At the detailed balance with unit sticking on rev-vdW-DF2 level, SiClI3 adsorbed on Si-terminated tetragonal MoSi2(112) (remark: this method missed its lab check on binding energies; an adsorbate has partly split) shows a log10 k_des(200 °C) in s⁻¹ of -4.0, a log10 k_des(300 °C) in s⁻¹ of -0.5 and a log10 k_des(400 °C) in s⁻¹ of 1.9. According to detailed balance with unit sticking on r²SCAN+rVV10//rev-vdW-DF2, the MoOF3/Mo(321) adsorption system (remark: the same calculation in rev-vdW-DF2 missed its lab check on binding energies) has a log10 k_des(200 °C) in s⁻¹ of -41.9, a log10 k_des(300 °C) in s⁻¹ of -31.2 and a log10 k_des(400 °C) in s⁻¹ of -23.7. According to detailed balance with unit sticking on optB88-vdW//rev-vdW-DF2, HCN adsorbed on Al-terminated Al3Ta(110) (remark: the same calculation in rev-vdW-DF2 missed its lab check on binding energies) has a log10 k_des(200 °C) in s⁻¹ of 3.5, a log10 k_des(300 °C) in s⁻¹ of 5.9 and a log10 k_des(400 °C) in s⁻¹ of 7.6. At the detailed balance with unit sticking on rev-vdW-DF2 level, Cu(dmap)2 adsorbed on Cu(111) (dmap: 1-dimethylamino-2-propoxide) (remark: this method missed its lab check on binding energies) shows a log10 k_des(200 °C) in s⁻¹ of -5.4, a log10 k_des(300 °C) in s⁻¹ of -1.3 and a log10 k_des(400 °C) in s⁻¹ of 1.5. At the detailed balance with unit sticking on optB88-vdW//rev-vdW-DF2 level, AlCpI2 adsorbed on Al/Rh-terminated RhAl(110) (remark: the same calculation in rev-vdW-DF2 missed its lab check on binding energies; some starts fell apart, so it may be short-lived) shows a log10 k_des(200 °C) in s⁻¹ of -11.9, a log10 k_des(300 °C) in s⁻¹ of -6.5 and a log10 k_des(400 °C) in s⁻¹ of -2.7. According to detailed balance with unit sticking on optB88-vdW//rev-vdW-DF2, Al(CH3CH(CH2)CH3)2(iPr-amd) adsorbed on Al-terminated θ-CuAl2(001) (iPr-amd: N,N'-diisopropylacetamidinate) (remark: the same calculation in rev-vdW-DF2 missed its lab check on binding energies) has a log10 k_des(200 °C) in s⁻¹ of 5.2, a log10 k_des(300 °C) in s⁻¹ of 7.6 and a log10 k_des(400 °C) in s⁻¹ of 9.2. According to detailed balance with unit sticking on RPBE//rev-vdW-DF2, atomic fluorine adsorbed on TiN(100) exposing both N and Ti atoms (remark: the same calculation in rev-vdW-DF2 missed its lab check on binding energies) has a log10 k_des(200 °C) in s⁻¹ of -39.7, a log10 k_des(300 °C) in s⁻¹ of -30.2 and a log10 k_des(400 °C) in s⁻¹ of -23.6. At the detailed balance with unit sticking on rev-vdW-DF2 level, SiClF3/IrSi(011), Si-terminated, axes b < a < c (remark: this method missed its lab check on binding energies) shows a log10 k_des(200 °C) in s⁻¹ of 12.9, a log10 k_des(300 °C) in s⁻¹ of 13.3 and a log10 k_des(400 °C) in s⁻¹ of 13.5. According to detailed balance with unit sticking on rev-vdW-DF2, Co(tmeda)Cl2 adsorbed on Si-terminated CoSi2(111) (tmeda: tetramethylethylenediamine) (remark: this method missed its lab check on binding energies; some starts fell apart, so it may be short-lived) has a log10 k_des(200 °C) in s⁻¹ of -2.5, a log10 k_des(300 °C) in s⁻¹ of 1.0 and a log10 k_des(400 °C) in s⁻¹ of 3.4. According to detailed balance with unit sticking on rev-vdW-DF2, the CH3CH(CH3)CHC(CH3)CH3/Ru(10-11) adsorption system (remark: this method missed its lab check on binding energies) has a log10 k_des(200 °C) in s⁻¹ of 2.6, a log10 k_des(300 °C) in s⁻¹ of 5.5 and a log10 k_des(400 °C) in s⁻¹ of 7.4. According to detailed balance with unit sticking on RPBE//rev-vdW-DF2, atomic bromine adsorbed on HfN(100) exposing both Hf and N atoms (remark: the same calculation in rev-vdW-DF2 missed its lab check on binding energies; the program warned about an electronic state) has a log10 k_des(200 °C) in s⁻¹ of -27.6, a log10 k_des(300 °C) in s⁻¹ of -20.4 and a log10 k_des(400 °C) in s⁻¹ of -15.3. According to detailed balance with unit sticking on RPBE//rev-vdW-DF2, AlH2[CH3C(NCH3)2] adsorbed on Al/Ni-terminated NiAl(110) (Me-amd: N,N'-dimethylacetamidinate) (remark: the same calculation in rev-vdW-DF2 missed its lab check on binding energies) has a log10 k_des(200 °C) in s⁻¹ of 4.1, a log10 k_des(300 °C) in s⁻¹ of 6.4 and a log10 k_des(400 °C) in s⁻¹ of 8.0. At the detailed balance with unit sticking on optB88-vdW//rev-vdW-DF2 level, the CH3Cl/W(110) adsorption system (remark: the same calculation in rev-vdW-DF2 missed its lab check on binding energies) shows a log10 k_des(200 °C) in s⁻¹ of 8.5, a log10 k_des(300 °C) in s⁻¹ of 9.6 and a log10 k_des(400 °C) in s⁻¹ of 10.3. At the detailed balance with unit sticking on r²SCAN+rVV10//rev-vdW-DF2 level, SiF4 adsorbate on Ni-terminated δ-Ni2Si(100) (lattice axes b < a < c) (remark: the same calculation in rev-vdW-DF2 missed its lab check on binding energies) shows a log10 k_des(200 °C) in s⁻¹ of 11.2, a log10 k_des(300 °C) in s⁻¹ of 11.7 and a log10 k_des(400 °C) in s⁻¹ of 12.0. At the detailed balance with unit sticking on r²SCAN+rVV10//rev-vdW-DF2 level, Al(CH3)2F adsorbed on Al-terminated γ-TiAl(110) (remark: the same calculation in rev-vdW-DF2 missed its lab check on binding energies; the slab's lower magnetic state isn't used) shows a log10 k_des(200 °C) in s⁻¹ of 1.1, a log10 k_des(300 °C) in s⁻¹ of 4.1 and a log10 k_des(400 °C) in s⁻¹ of 6.1. At the detailed balance with unit sticking on r²SCAN+rVV10//rev-vdW-DF2 level, the SiCl2–NiSi(010) adsorption system (nickel/silicon surface termination, Miller indices in the b < a < c setting) (remark: the same calculation in rev-vdW-DF2 missed its lab check on binding energies) shows a log10 k_des(200 °C) in s⁻¹ of -15.8, a log10 k_des(300 °C) in s⁻¹ of -10.1 and a log10 k_des(400 °C) in s⁻¹ of -6.1. At the detailed balance with unit sticking on r²SCAN+rVV10//rev-vdW-DF2 level, CH3CH(CH3)CH3 adspecies on the Si termination of tetragonal WSi2(112) (remark: the same calculation in rev-vdW-DF2 missed its lab check on binding energies) shows a log10 k_des(200 °C) in s⁻¹ of 11.5, a log10 k_des(300 °C) in s⁻¹ of 12.1 and a log10 k_des(400 °C) in s⁻¹ of 12.4. According to detailed balance with unit sticking on RPBE//rev-vdW-DF2, BH2OC(CF3)(CHC(CF3)(O)) adsorbed on Rh(211) (remark: the same calculation in rev-vdW-DF2 missed its lab check on binding energies) has a log10 k_des(200 °C) in s⁻¹ of 11.2, a log10 k_des(300 °C) in s⁻¹ of 12.5 and a log10 k_des(400 °C) in s⁻¹ of 13.3. At the detailed balance with unit sticking on r²SCAN+rVV10//rev-vdW-DF2 level, CpH adsorbed on Si-terminated TaSi2(10-12) (remark: the same calculation in rev-vdW-DF2 missed its lab check on binding energies) shows a log10 k_des(200 °C) in s⁻¹ of 2.9, a log10 k_des(300 °C) in s⁻¹ of 5.6 and a log10 k_des(400 °C) in s⁻¹ of 7.4. At the detailed balance with unit sticking on r²SCAN+rVV10//rev-vdW-DF2 level, the CH2CH2CH2CH2CH2 ring adsorbed on Al/Co-terminated CoAl(110) (remark: the same calculation in rev-vdW-DF2 missed its lab check on binding energies; the slab's lower magnetic state isn't used) shows a log10 k_des(200 °C) in s⁻¹ of 9.8, a log10 k_des(300 °C) in s⁻¹ of 10.9 and a log10 k_des(400 °C) in s⁻¹ of 11.6. At the detailed balance with unit sticking on rev-vdW-DF2 level, NbCp(CO)4 adsorbed on Si-terminated NbSi2(10-12) (remark: this method missed its lab check on binding energies; some starts fell apart, so it may be short-lived) shows a log10 k_des(200 °C) in s⁻¹ of 3.0, a log10 k_des(300 °C) in s⁻¹ of 5.9 and a log10 k_des(400 °C) in s⁻¹ of 7.9. At the detailed balance with unit sticking on RPBE//rev-vdW-DF2 level, adsorbed AlCl2I on Al-terminated Al3Ti(110) (remark: the same calculation in rev-vdW-DF2 missed its lab check on binding energies) shows a log10 k_des(200 °C) in s⁻¹ of 4.6, a log10 k_des(300 °C) in s⁻¹ of 6.8 and a log10 k_des(400 °C) in s⁻¹ of 8.2. According to detailed balance with unit sticking on rev-vdW-DF2, HBr adsorbed on Al/Sc-terminated Al3Sc(111) (remark: this method missed its lab check on binding energies; some starts fell apart, so it may be short-lived) has a log10 k_des(200 °C) in s⁻¹ of 10.3, a log10 k_des(300 °C) in s⁻¹ of 10.9 and a log10 k_des(400 °C) in s⁻¹ of 11.3. According to detailed balance with unit sticking on optB88-vdW//rev-vdW-DF2, HMe-amd adsorbed on Sc/Si-terminated ScSi(010) (axes c < a < b) (HMe-amd: N,N'-dimethylacetamidine) (remark: the same calculation in rev-vdW-DF2 missed its lab check on binding energies; the program warned about an electronic state) has a log10 k_des(200 °C) in s⁻¹ of -0.5, a log10 k_des(300 °C) in s⁻¹ of 2.8 and a log10 k_des(400 °C) in s⁻¹ of 5.1. According to detailed balance with unit sticking on RPBE//rev-vdW-DF2, CH3NH2 on Mo/N-terminated β-Mo2N(001) (remark: the same calculation in rev-vdW-DF2 missed its lab check on binding energies) has a log10 k_des(200 °C) in s⁻¹ of 9.8, a log10 k_des(300 °C) in s⁻¹ of 11.0 and a log10 k_des(400 °C) in s⁻¹ of 11.8. At the detailed balance with unit sticking on rev-vdW-DF2 level, HMe-amd adsorbed on Si-terminated MnP-type RhSi(011) (axes b < a < c) (HMe-amd: N,N'-dimethylacetamidine) (remark: this method missed its lab check on binding energies) shows a log10 k_des(200 °C) in s⁻¹ of -3.5, a log10 k_des(300 °C) in s⁻¹ of 0.1 and a log10 k_des(400 °C) in s⁻¹ of 2.7. At the detailed balance with unit sticking on rev-vdW-DF2 level, the Zn(C2H5)(acac) adsorbate on Ni(111) (acac: acetylacetonate) (remark: this method missed its lab check on binding energies; some starts fell apart, so it may be short-lived) shows a log10 k_des(200 °C) in s⁻¹ of -1.4, a log10 k_des(300 °C) in s⁻¹ of 2.2 and a log10 k_des(400 °C) in s⁻¹ of 4.7. At the detailed balance with unit sticking on rev-vdW-DF2 level, Al(acac)(CH3)2 adsorbed on Al/Ir-terminated IrAl(110) (acac: acetylacetonate) (remark: this method missed its lab check on binding energies; a bond is so stretched that an adsorbate may be little more than its pieces) shows a log10 k_des(200 °C) in s⁻¹ of 2.5, a log10 k_des(300 °C) in s⁻¹ of 5.9 and a log10 k_des(400 °C) in s⁻¹ of 8.3. At the detailed balance with unit sticking on rev-vdW-DF2 level, SiH3Cl on a C54 TiSi2(131) surface terminated by both Si and Ti atoms (indexed with a < b < c) (remark: this method missed its lab check on binding energies; some starts fell apart, so it may be short-lived) shows a log10 k_des(200 °C) in s⁻¹ of -0.1, a log10 k_des(300 °C) in s⁻¹ of 2.8 and a log10 k_des(400 °C) in s⁻¹ of 4.7. According to detailed balance with unit sticking on r²SCAN+rVV10//rev-vdW-DF2, C2H6 adsorbed on Si/Ti-terminated Ti5Si3(0001) (remark: the same calculation in rev-vdW-DF2 missed its lab check on binding energies; run without spin, with rev-vdW-DF2's change with spin added; the program warned about an electronic state) has a log10 k_des(200 °C) in s⁻¹ of 11.0, a log10 k_des(300 °C) in s⁻¹ of 11.6 and a log10 k_des(400 °C) in s⁻¹ of 12.0. According to detailed balance with unit sticking on rev-vdW-DF2, atomic I adsorbed on Si-terminated NiSi2(111) (remark: this method missed its lab check on binding energies) has a log10 k_des(200 °C) in s⁻¹ of -12.4, a log10 k_des(300 °C) in s⁻¹ of -7.8 and a log10 k_des(400 °C) in s⁻¹ of -4.6. At the detailed balance with unit sticking on rev-vdW-DF2 level, adsorbed HCN on Al-terminated RuAl(100) (remark: this method missed its lab check on binding energies) shows a log10 k_des(200 °C) in s⁻¹ of 1.4, a log10 k_des(300 °C) in s⁻¹ of 4.2 and a log10 k_des(400 °C) in s⁻¹ of 6.1.